the gas-phase reaction SnCl3(OtBu) → SnCl3 + OtBu
functional: a collision-limit estimate on CCSD(T)//PBE0-D3(BJ)
remark: not checked against measurements
upper limit of log10 k∞ (k∞ in s⁻¹) at 200 °C: -16.3
upper limit of log10 k∞ (k∞ in s⁻¹) at 300 °C: -10.0
upper limit of log10 k∞ (k∞ in s⁻¹) at 400 °C: -5.6

Fd-3m Ge_(1−x)In_x with x = 1.85% (8.1×10²⁰ substitutional In atoms per cm³), periodic array of neutral dopants, at the undoped r2SCAN lattice, no spin-orbit coupling, conduction band edge taken at L
functional: TASK on r2SCAN geometries
remark: not checked against measurements
position of the Γ conduction-band minimum relative to E_c before doping: -0.077 eV
doping-induced change in the conduction valley offset E_Γ − E_c: 0.004 eV
energy of the Δ valley (0.81 of the way from Γ to X) above the conduction band minimum in the undoped host: 0.439 eV
(E_Δ − E_c)_doped − (E_Δ − E_c)_undoped for the conduction valley at k = 0.81 ΓX: -0.021 eV

O-site-doped In2O3 (Ia-3) with [Cl]/([Cl] + [O]) = 2.08% (9.5×10²⁰ cm⁻³), periodic array of neutral dopants, at the undoped r2SCAN lattice, no spin-orbit coupling
functional: LAK on r2SCAN geometries
remark: not checked against measurements
E_F − E_C: 1.159 eV

gas-phase dissociative electron attachment e⁻ + GeMe3(Me-amd) → GeMe3 + Me-amd⁻, Me-amd: N,N'-dimethylacetamidinato
functional: PBE0-D3(BJ)//ωB97X-D3(BJ)
remark: not checked against measurements
thermochemical threshold at 0 K: 1.67 eV

the gas-phase dissociative ionization e⁻ + Al(SiH3)Cl2 → AlCl2⁺ + SiH3 + 2 e⁻
functional: CCSD(T)//ωB97X-D3(BJ)
remark: not checked against measurements
thermochemical threshold at 0 K: 10.86 eV

gas-phase dissociative electron attachment e⁻ + ZrMeF3 → ZrF3 + CH3⁻
functional: PBE0-D3(BJ)//ωB97X-D3(BJ)
remark: not checked against measurements
thermochemical threshold at 0 K: 3.16 eV

W on Al's site in a stack of amorphous Al2O3 between W(110) electrodes with 6.2 more O per nm², 2.4 Å from the electrode's outer plane at interface 1, at a site bonded to 4 O, 8.8×10¹³ per cm²
functional: HSE06
remark: one site in one model; includes another atom's leaving its site
ΔN_Bader of the electrode due to the defect (positive for electrons gained): 0.43
net Bader charge of the W atom: 1.99 e

a regular Si-Si bond near the interface of Si4O5N2 on Si(001), 0.1 Å into the amorphous Si4O5N2 from interface 2, total charge 0, reaction: among the atoms of Si-Si + H2O, a step that breaks Si-Si and O-H and forms Si-H, Si-O and Si-H
functional: r2SCAN+rVV10
remark: one path at one site in one model; not checked against measurements
energy change from the isolated neutral site and gaseous H2O to the initial state: -0.12 eV
final-state energy on the reaction path, measured from the unreacted neutral site and isolated H2O: 1.26 eV

cubic boron monoarsenide (space group F-43m), Si(i), charge +2, no free-carrier scattering
functional: r2SCAN + T-matrix and Boltzmann transport
remark: this method missed its lab check on dopants that give free carriers
concentration of defects at which the phonon thermal conductivity at 300 K falls by 10%: 2.9e+17 cm^-3
concentration of defects at which the phonon thermal conductivity at 300 K falls by 50%: 3.1e+18 cm^-3

tantalum disilicide (TaSi2) (space group P6222), Mg solute, rich limits set by the pure elements or spontaneous vacancies, ignoring other compounds
functional: optB86b-vdW on r2SCAN geometries
remark: not checked against measurements
equilibrium interstitial diffusion activation energy Q in the Ta-rich limit, measured from its lowest-energy site: 5.56 eV
equilibrium interstitial diffusion activation energy Q in the Si-rich limit, measured from its lowest-energy site: 4.93 eV

Rh adlayer on MnP-structured RhSi(011), Si-terminated, indexed in the b < a < c axis setting, 1.58 nm² cell
functional: rev-vdW-DF2
remark: the surface itself rearranges
work function at an adsorbate density of 12.6 nm⁻²: 4.91 eV
mean Bader charge per adsorbate at 12.6 per nm²: -0.33 e
work function at an adsorbate density of 17.7 nm⁻²: 5.07 eV
mean Bader charge per adsorbate at 17.7 per nm²: -0.31 e
work function at an adsorbate density of 20.2 nm⁻²: 5.11 eV
mean Bader charge per adsorbate at 20.2 per nm²: -0.25 e

pair of neutral Zr and Nb atoms in vacuum, lowest electronic state found
functional: scalar-relativistic r2SCAN
ε_HOMO(R = 0.3 Å): -2.00 eV
ε_HOMO(R = 0.35 Å): -2.83 eV
ε_HOMO(R = 0.4 Å): -2.41 eV
ε_HOMO(R = 0.45 Å): -2.61 eV
ε_HOMO(R = 0.5 Å): -2.90 eV
ε_HOMO(R = 0.6 Å): -3.63 eV

gaseous tetrakis(dimethylamido)zirconium (Zr(NMe2)4), Zr atom (bonded to 4 N), isolated molecule
functional: HSE06 ΔSCF on r2SCAN+rVV10 geometries
remark: its lab check passed, but lacked some of these elements; less sure for a transition metal in a compound
shift in Zr 3d5/2 core ionisation energy relative to zirconium attached to 4 Cl in ZrCl4 gas: -4.13 eV

a-Al2O3 with a surface OH coverage of 7.2 per nm², reaction [CH3O3S]* + MoO2Cl2 → Cl* + [CH3O3S]MoO2Cl at a full inhibitor layer of methanesulfonic acid (bound by MeSO3H + OH* → CH3SO3* + H2O; 3.6 per nm²), less one molecule per cell,, 1.11 nm² cell, gas at 10 Pa
functional: transition-state theory on ωB97M-V//r2SCAN+rVV10
remark: not checked against measurements; one patch of a glass that a learned potential made; the slab has a lower form; with estimated vibrations
log k (base 10, k in s⁻¹) for the surface reaction from the adsorbed state at 400 °C: -0.2

(001) slab in vacuum with 6 cation layers cleaved from bulk α-PbO2-type GeO2 (space group Pbcn), indexed on a 4.3 × 5.3 × 4.8 Å cell, bare
functional: r2SCAN on r2SCAN+rVV10 geometries
remark: not checked against measurements
E_surf (mean of both faces): 1.57 J/m2
energy relative to bulk rutile (P42/mnm): 483.3 meV per cation
bulk energy difference ΔE (parent crystal minus P42/mnm rutile): 108.8 meV per cation
absolute difference in E_vac between the top and bottom surfaces: 0.00 eV

amorphous SiO2 with 4.1 OH per nm², carrying the product of O-H* + WF6 → O-WF5* + HF, reaction WF5* + H2 → WHF4* + HF, 1.45 nm² cell, gas at 10 Pa
functional: transition-state theory on optB88-vdW//r2SCAN+rVV10
remark: not checked against measurements; one patch of a glass that a learned potential made; the reference surface relaxed to a lower form; the slab has a lower form
activation energy of the reaction from the adsorbed state, from the local Arrhenius slope at 250 °C: 1.74 eV
log k (base 10, k in s⁻¹) for the surface reaction from the adsorbed state at 250 °C: -6.9
decadic logarithm of the reverse reaction rate constant, k in s⁻¹, at 250 °C: 10.2
log10 of the reaction probability at 250 °C: -19.7

surface reaction Ir(CH2CHCH2)(CH2CHCH)_ads → Ir(CH2CHCH2)_ads + CH2CHCH_ads at the Al/Ir-terminated (110) surface of IrAl
functional: rev-vdW-DF2
d_TS(Ir-C), breaking bond: 2.93 angstrom
transition-state imaginary-mode wavenumber with immobile slab atoms, sign dropped: 64 1/cm
net Bader charge of the adsorbate at the transition state: -1.44 e
ZPE correction to E_a,fwd: -0.06 eV

pair of neutral Ga and Ir atoms in vacuum, lowest electronic state found, relative to the separate atoms
functional: scalar-relativistic r2SCAN
remark: not checked against measurements; lacks spin-orbit coupling, which matters here
interatomic potential energy U(r) at r = 1 Å: 176.3 eV
interatomic potential energy U(r) at r = 1.1 Å: 109.9 eV
interatomic potential energy U(r) at r = 1.2 Å: 68.60 eV
interatomic potential energy U(r) at r = 1.3 Å: 42.51 eV
interatomic potential energy U(r) at r = 1.4 Å: 25.78 eV
interatomic potential energy U(r) at r = 1.5 Å: 15.01 eV

amorphous Si3N4 with 4.3 NH2 and 4.3 NH per nm², reaction [C4H11N]* + MoCl5 → [C4H11N]·MoCl5 at a full inhibitor layer of butylamine (bound by BuNH2 → C4H11N*; 1.7 per nm²), less one molecule per cell,, 1.16 nm² cell
functional: r2SCAN+rVV10
remark: not checked against measurements; its edge-sharing tetrahedra may be unusually reactive; one patch of a glass that a learned potential made; the slab has a lower form
E_TS relative to the separated reactants: 0.30 eV
barrier height measured from the adsorbed state: 2.21 eV
final-state energy with products adsorbed, relative to reactants at infinite separation: -0.22 eV
ΔE_r for non-interacting reactants going to non-interacting products: 0.92 eV

gas-phase ligand exchange Ir(acac)(CO)2 + Si2H6 → IrH(CO)2 + CH3C(O)CHC(CH3)OSiH2SiH3, acac: acetylacetonate
functional: PBE0-D3(BJ)//ωB97X-D3(BJ)
remark: not checked against measurements
ΔH_rxn at 298 K: 155.2 kJ/mol

a-InGaZnO (In:Ga:Zn = 1:2:1), O atom (bonded to 3 Ga; 2.59 Å from the defect) at an O vacancy (charge 0; the missing O was bonded to 3 Ga; nearest metals Ga at 1.6 Å, Ga at 1.6 Å, Ga at 2.4 Å, Ga at 3.2 Å and Zn at 3.4 Å)
functional: r²SCAN
remark: not checked against measurements; a learned potential made the glass; with the core hole its sign may differ
initial-state O 1s binding energy relative to the average for oxygen in the defect-free film: 0.44 eV
ΔE_B(O 1s, initial state) with respect to the same site in the defect-free cell: -0.19 eV

organosilicate glass (SiCOH) with CH3/Si = 2/3 (Si27C18O45H54 model), one He atom, at one cell's bottleneck, centred 1.77 Å from the nearest atom of the undisturbed glass, closest contact He to H 2.18 Å
functional: transition-state theory on r2SCAN+rVV10
remark: not checked against measurements; the glass is a bond-switching model; uncertain by an order of magnitude or more; a real film may be far more permeable
log10 permeability coefficient (mol m⁻¹ s⁻¹ Pa⁻¹) for that cell at 25 °C, dilute gas: -14.3
log10 permeability coefficient (mol m⁻¹ s⁻¹ Pa⁻¹) for that cell at 200 °C, dilute gas: -13.7
log10 permeability coefficient (mol m⁻¹ s⁻¹ Pa⁻¹) for that cell at 400 °C, dilute gas: -13.3

aqueous half-reaction [SnF3(OH)3]²⁻ + 2 H⁺ + 2 e⁻ ⇌ [SnF3(OH)]²⁻ + 2 H2O
functional: LC-ωPBE-D3(BJ)/SMD//B3LYP-D4 with no outer waters
remark: the same calculation in ωB97M-V/SMD missed its lab check; the method's mean absolute error on like measurements is 0.44 V
standard electrode potential vs SHE: -0.15 V

Ruddlesden-Popper Sr2TiO4 with 2 Sr replaced by K and 2 Ti replaced by Ta per 4 formula units, lowest arrangement found, stress-free, space group P4mm, the ideal Ruddlesden-Popper cell's axes a ≤ b
functional: r2SCAN+rVV10
remark: this method missed its lab check; functionals disagree on whether it's polar; the cell is polar, so this may be a frozen ferroelectric's response
soft TO mode frequency for E ∥ a: 55 1/cm
soft-mode frequency along the b axis: 55 1/cm
c-axis soft-mode frequency: 120 1/cm
fractional soft-mode contribution to ε_ion along a: 0.19
soft-mode share of the b-axis lattice permittivity: 0.19
soft-mode share of the c-axis lattice permittivity: 0.18